Computed values

Formula & Space group & Theory & Computed smallest direct gap [eV] \\
\hline
Mg4CaBaP4 & P2/m, No. 10 & rSCAN & 1.629 \\